Sc4Pt2Ga (R-3m)
functional: DFT-r2SCAN
σ_abs/V for a small spherical nanoparticle in water at λ = 400–700 nm: 20 μm²/μm³
σ_abs/V for a small spherical nanoparticle in water at λ = 700–1350 nm: 6.1 μm²/μm³

tetragonal Hf2Pd9Bi intermetallic (P4/mmm)
functional: DFT-r2SCAN
σ_abs/V for a small spherical nanoparticle in water at λ = 400–700 nm: 9.2 μm²/μm³
σ_abs/V for a small spherical nanoparticle in water at λ = 700–1350 nm: 3.1 μm²/μm³

La2MgIr2Al (Ibam)
functional: DFT-r2SCAN
σ_abs/V for a small spherical nanoparticle in water at λ = 400–700 nm: 15 μm²/μm³
σ_abs/V for a small spherical nanoparticle in water at λ = 700–1350 nm: 4.8 μm²/μm³

trigonal Ti4Ga2CO (P-3m1)
functional: DFT-r2SCAN
σ_abs/V for a small spherical nanoparticle in water at λ = 400–700 nm: 16 μm²/μm³
σ_abs/V for a small spherical nanoparticle in water at λ = 700–1350 nm: 4.7 μm²/μm³

cubic HfRh2Cu intermetallic (Fm-3m)
functional: DFT-r2SCAN
σ_abs/V for a small spherical nanoparticle in water at λ = 400–700 nm: 14 μm²/μm³
σ_abs/V for a small spherical nanoparticle in water at λ = 700–1350 nm: 4.2 μm²/μm³

orthorhombic SrCaCuGeSi2 (Fmmm)
functional: DFT-r2SCAN
σ_abs/V for a small spherical nanoparticle in water at λ = 400–700 nm: 10 μm²/μm³
σ_abs/V for a small spherical nanoparticle in water at λ = 700–1350 nm: 5.0 μm²/μm³

hexagonal calcium nickel germanide CaNi3Ge2 (P63/mmc)
functional: DFT-r2SCAN
σ_abs/V for a small spherical nanoparticle in water at λ = 400–700 nm: 26 μm²/μm³
σ_abs/V for a small spherical nanoparticle in water at λ = 700–1350 nm: 5.3 μm²/μm³

monoclinic strontium platinum zinc nitride Sr2PtZnN (P21/m)
functional: DFT-r2SCAN
σ_abs/V for a small spherical nanoparticle in water at λ = 400–700 nm: 16 μm²/μm³
σ_abs/V for a small spherical nanoparticle in water at λ = 700–1350 nm: 8.7 μm²/μm³

rhombohedral LaSc2Pd4Zn intermetallic (R-3m)
functional: DFT-r2SCAN
σ_abs/V for a small spherical nanoparticle in water at λ = 400–700 nm: 24 μm²/μm³
σ_abs/V for a small spherical nanoparticle in water at λ = 700–1350 nm: 4.8 μm²/μm³

hexagonal praseodymium cobalt iodide Pr2Co2I (P63/mmc)
functional: r2SCAN+rVV10
σ_abs/V for a small spherical nanoparticle in water at λ = 400–700 nm: 17 μm²/μm³
σ_abs/V for a small spherical nanoparticle in water at λ = 700–1350 nm: 6.2 μm²/μm³

tetragonal barium strontium ruthenium germanide BaSrRu2Ge2 (P4mm)
functional: DFT-r2SCAN
σ_abs/V for a small spherical nanoparticle in water at λ = 400–700 nm: 18 μm²/μm³
σ_abs/V for a small spherical nanoparticle in water at λ = 700–1350 nm: 7.3 μm²/μm³

LiEu2Ge3 (Pnnm)
functional: DFT-r2SCAN
σ_abs/V for a small spherical nanoparticle in water at λ = 400–700 nm: 12 μm²/μm³
σ_abs/V for a small spherical nanoparticle in water at λ = 700–1350 nm: 6.1 μm²/μm³

orthorhombic yttrium carbide Y4C5 (Pbam)
functional: DFT-r2SCAN
σ_abs/V for a small spherical nanoparticle in water at λ = 400–700 nm: 21 μm²/μm³
σ_abs/V for a small spherical nanoparticle in water at λ = 700–1350 nm: 12 μm²/μm³

monoclinic platinum gold tin germanide PtAu2Sn2Ge2 (C2/m)
functional: DFT-r2SCAN
σ_abs/V for a small spherical nanoparticle in water at λ = 400–700 nm: 13 μm²/μm³
σ_abs/V for a small spherical nanoparticle in water at λ = 700–1350 nm: 3.3 μm²/μm³

trigonal Zr6ON (P-31c)
functional: DFT-r2SCAN
σ_abs/V for a small spherical nanoparticle in water at λ = 400–700 nm: 15 μm²/μm³
σ_abs/V for a small spherical nanoparticle in water at λ = 700–1350 nm: 4.9 μm²/μm³

orthorhombic Sr3Ir intermetallic (Cmcm)
functional: r2SCAN+rVV10
σ_abs/V for a small spherical nanoparticle in water at λ = 400–700 nm: 27 μm²/μm³
σ_abs/V for a small spherical nanoparticle in water at λ = 700–1350 nm: 8.0 μm²/μm³

Ni5Ge3 (Cmmm)
functional: DFT-r2SCAN
σ_abs/V for a small spherical nanoparticle in water at λ = 400–700 nm: 18 μm²/μm³
σ_abs/V for a small spherical nanoparticle in water at λ = 700–1350 nm: 6.1 μm²/μm³

tetragonal Pd12Zn3In intermetallic (P4/mmm)
functional: DFT-r2SCAN
σ_abs/V for a small spherical nanoparticle in water at λ = 400–700 nm: 18 μm²/μm³
σ_abs/V for a small spherical nanoparticle in water at λ = 700–1350 nm: 5.2 μm²/μm³

BaSrAgAu (F-43m)
functional: DFT-r2SCAN
σ_abs/V for a small spherical nanoparticle in water at λ = 400–700 nm: 27 μm²/μm³
σ_abs/V for a small spherical nanoparticle in water at λ = 700–1350 nm: 15 μm²/μm³

V2RuGa (F-43m)
functional: DFT-r2SCAN
σ_abs/V for a small spherical nanoparticle in water at λ = 400–700 nm: 7.3 μm²/μm³
σ_abs/V for a small spherical nanoparticle in water at λ = 700–1350 nm: 1.7 μm²/μm³

orthorhombic Y2PdAg3 intermetallic (Pmm2)
functional: DFT-r2SCAN
σ_abs/V for a small spherical nanoparticle in water at λ = 400–700 nm: 31 μm²/μm³
σ_abs/V for a small spherical nanoparticle in water at λ = 700–1350 nm: 4.2 μm²/μm³

tetragonal barium zinc aluminum germanide BaZnAlGe2 (I-4m2)
functional: DFT-r2SCAN
σ_abs/V for a small spherical nanoparticle in water at λ = 400–700 nm: 8.9 μm²/μm³
σ_abs/V for a small spherical nanoparticle in water at λ = 700–1350 nm: 8.8 μm²/μm³

rhombohedral Y8SbP3Te4 (R-3m)
functional: r2SCAN+rVV10
σ_abs/V for a small spherical nanoparticle in water at λ = 400–700 nm: 11 μm²/μm³
σ_abs/V for a small spherical nanoparticle in water at λ = 700–1350 nm: 14 μm²/μm³

orthorhombic Nd3Zn11 intermetallic (Immm)
functional: DFT-r2SCAN
σ_abs/V for a small spherical nanoparticle in water at λ = 400–700 nm: 14 μm²/μm³
σ_abs/V for a small spherical nanoparticle in water at λ = 700–1350 nm: 4.5 μm²/μm³

rhombohedral Sn2SeS (R-3m)
functional: r2SCAN+rVV10
σ_abs/V for a small spherical nanoparticle in water at λ = 400–700 nm: 8.1 μm²/μm³
σ_abs/V for a small spherical nanoparticle in water at λ = 700–1350 nm: 2.3 μm²/μm³

orthorhombic CaAgZn intermetallic (Imm2)
functional: DFT-r2SCAN
σ_abs/V for a small spherical nanoparticle in water at λ = 400–700 nm: 25 μm²/μm³
σ_abs/V for a small spherical nanoparticle in water at λ = 700–1350 nm: 4.6 μm²/μm³

tetragonal Y3Cu2Al intermetallic (P4/mmm)
functional: DFT-r2SCAN
σ_abs/V for a small spherical nanoparticle in water at λ = 400–700 nm: 19 μm²/μm³
σ_abs/V for a small spherical nanoparticle in water at λ = 700–1350 nm: 7.3 μm²/μm³

tetragonal YNiCuSn2 intermetallic (I-4m2)
functional: DFT-r2SCAN
σ_abs/V for a small spherical nanoparticle in water at λ = 400–700 nm: 16 μm²/μm³
σ_abs/V for a small spherical nanoparticle in water at λ = 700–1350 nm: 8.5 μm²/μm³

tetragonal Y2NiRh3Ga4 intermetallic (P-4m2)
functional: DFT-r2SCAN
σ_abs/V for a small spherical nanoparticle in water at λ = 400–700 nm: 20 μm²/μm³
σ_abs/V for a small spherical nanoparticle in water at λ = 700–1350 nm: 5.2 μm²/μm³

quaternary Heusler MnCoNiSn
functional: DFT-r2SCAN
σ_abs/V for a small spherical nanoparticle in water at λ = 400–700 nm: 14 μm²/μm³
σ_abs/V for a small spherical nanoparticle in water at λ = 700–1350 nm: 9.8 μm²/μm³

tetragonal Mn2Co2RhIrAl2 (P-4m2)
functional: DFT-r2SCAN
σ_abs/V for a small spherical nanoparticle in water at λ = 400–700 nm: 9.4 μm²/μm³
σ_abs/V for a small spherical nanoparticle in water at λ = 700–1350 nm: 5.0 μm²/μm³

orthorhombic Pd6Cu2Ag intermetallic (Fmmm)
functional: DFT-r2SCAN
σ_abs/V for a small spherical nanoparticle in water at λ = 400–700 nm: 20 μm²/μm³
σ_abs/V for a small spherical nanoparticle in water at λ = 700–1350 nm: 3.9 μm²/μm³